Calculated properties

Sn$_2$SO$_5$ (#114) was studied in DFT-r2SCAN, where its calculated band gap equals 3.95 eV.